Calculated properties

Calculations on C_i in 1T-hafnium(IV) sulfide (P-3m1, No. 164) with DD-RSH-CAM yield a dNN(C–S) at q = +4 of 1.70 Å, a dNN(C–S) at q = +3 of 1.73 Å, a dNN(C–S) at q = +1 of 1.57 Å, a dNN(C–S) at q = 0 of 1.61 Å, a dNN(C–S) at q = -1 of 1.66 Å and a dNN(C–S) at q = -2 of 1.69 Å.